Computed values

When the reaction of the NH2O⁻ anion with Si(OSiH3)(OH)2–OSiH3 (model compound for SiO2) that cleaves the Si–O linkage in water (1 M etchant, 3 more waters treated explicitly, associative channel) is calculated with ωB97M-V/C-PCM//B3LYP-D4 (remark: this method missed its lab check; the change with temperature is unreliable), the log10 of the pseudo-first-order Eyring rate constant per bond in s⁻¹ at 80 °C and 1 mol/L etchant is 4.0. We ran r²SCAN-D4/SMD//B3LYP-D4 on the aqueous cleavage of the Si-Si bond of SiH2-SiH2 in the ring SiH2(SiH2)4 (a cluster model of amorphous silicon) by F⁻ (1 M etchant, 3 more waters treated explicitly, associative channel) (remark: this method missed its lab check; the change with temperature is unreliable) and found that its log10 of the pseudo-first-order Eyring rate constant per bond in s⁻¹ at 80 °C and 1 mol/L etchant is -0.3. When aqueous acid attack by H3O⁺ on cluster-modeled GaAs (Ga(OH)2(H2O)-AsH2) with hydrolytic Ga-As bond rupture (1 M etchant, +6 explicit H2O, hydrolytic cleavage) is calculated with ωB97M-V/C-PCM//B3LYP-D4 (remark: this method missed its lab check; the change with temperature is unreliable; the metal has fewer neighbors than in many solids, so may react far more easily than its film; the metal may hold too few waters; ωB97M-V's barriers on metals are below measured ones), the log10 of the pseudo-first-order Eyring rate constant per bond in s⁻¹ at 80 °C and 1 mol/L etchant is -2.1 and the log10 of the pseudo-first-order Eyring rate constant per bond in s⁻¹ at 160 °C and 1 mol/L etchant is 0.5. We ran ωB97M-V/C-PCM//B3LYP-D4 on HF2⁻ attack on cluster-modeled low-k organosilicate (SiF3-CH3) in water with Si-C bond rupture (1 M etchant, 6 more waters treated explicitly, associative channel) (remark: this method missed its lab check; the change with temperature is unreliable) and found that its log10 of the pseudo-first-order Eyring rate constant per bond in s⁻¹ at 80 °C and 1 mol/L etchant is -6.0. We ran LC-ωPBE-D3(BJ)/SMD//B3LYP-D4 on the aqueous cleavage of the Si-Cl bond of Si(OH)3-Cl by OH⁻ (3 further explicit waters, etchant at 1 mol/L, direct path with no adduct) (remark: this method missed its lab check; the change with temperature is unreliable) and found that its log10 of the pseudo-first-order Eyring rate constant per bond in s⁻¹ at 80 °C and 1 mol/L etchant is 7.2. When the reaction in water in which HF, acting with HCl, cleaves the Si–O bond of a Si(OH)3-OSi(OH)3 cluster used to model SiO2 (3 extra explicit H2O, [preassociated etchant] = 1 M, associative mechanism) is calculated with ωB97M-V/C-PCM//B3LYP-D4 (remark: this method missed its lab check; the change with temperature is unreliable), the lg(k/s⁻¹) per bond from Eyring theory at 80 °C and c(preassociated etchant) = 1 mol/L is 3.4. We ran LC-ωPBE-D3(BJ)/SMD//B3LYP-D4 on the wet-etch step in which H3PO4 in water breaks the Si-O bond of the SiO2 cluster model Si(OH)2F-OSiH3 (1 M etchant, 3 more waters treated explicitly, associative channel) (remark: this method missed its lab check; the change with temperature is unreliable) and found that its log10 of the pseudo-first-order Eyring rate constant per bond in s⁻¹ at 80 °C and 1 mol/L etchant is 0.8 and its log10 of the pseudo-first-order Eyring rate constant per bond in s⁻¹ at 160 °C and 1 mol/L etchant is 1.0. When the aqueous cleavage of the Si-C bond of Si(OH)3-CH=CH2 (a cluster model of a low-k film, as made or after a plasma) by water (in neat water with 3 additional explicit waters, direct route without adduct formation) is calculated with r²SCAN-D4/SMD//B3LYP-D4 (remark: this method missed its lab check; the change with temperature is unreliable; a lower path may exist), the base-10 logarithm of the per-bond Eyring rate (s⁻¹) in neat water at 80 °C is -9.5 and the base-10 logarithm of the per-bond Eyring rate (s⁻¹) in neat water at 160 °C is -7.0. When the wet-etch step in which HF in water breaks the Si-Sn bond of the SiGeSn cluster model SiH3-SnH3 (1 M etchant, 3 more waters treated explicitly, associative channel) is calculated with PBE0-D3(BJ)/SMD//B3LYP-D4 (remark: this method missed its lab check; the change with temperature is unreliable; rough, as its top isn't a saddle), the log10 of the pseudo-first-order Eyring rate constant per bond in s⁻¹ at 80 °C and 1 mol/L etchant is -1.1. We ran DLPNO-CCSD(T)/CBS//B3LYP-D4 plus ωB97M-V/SMD solvation on Si–Si bond breaking by HCl attack on Si(SiH3)2(OH)-SiH3 in water (cluster model for Si) (3 additional explicit water molecules, 1 M preassociated etchant, direct pathway without adduct formation) (remark: this method missed its lab check; the change with temperature is unreliable) and found that its lg(k/s⁻¹) per bond from Eyring theory at 80 °C and c(preassociated etchant) = 1 mol/L is -7.5. We ran LC-ωPBE-D3(BJ)/SMD//B3LYP-D4 on the aqueous cleavage of the Si-C bond of Si(OSiH3)2(OH)-CH3 (a cluster model of a low-k organosilicate) by water (3 further explicit waters, in pure water, associative path) (remark: this method missed its lab check; the change with temperature is unreliable) and found that its base-10 logarithm of the per-bond Eyring rate (s⁻¹) in neat water at 80 °C is -19.2 and its base-10 logarithm of the per-bond Eyring rate (s⁻¹) in neat water at 160 °C is -15.1. We ran ωB97M-V/C-PCM//B3LYP-D4 on water attack facilitated by H3PO4(aq) on the SiN_x model cluster Si(NHSiH3)2F-NHSiH3 with rupture of the Si–N bond (1 M etchant, 3 more waters treated explicitly, associative channel) (remark: this method missed its lab check; the change with temperature is unreliable; ωB97M-V's Si-N barriers are far below those from measured etch rates) and found that its log10 of the pseudo-first-order Eyring rate constant per bond in s⁻¹ at 80 °C and 1 mol/L etchant is 2.8 and its log10 of the pseudo-first-order Eyring rate constant per bond in s⁻¹ at 160 °C and 1 mol/L etchant is 2.4.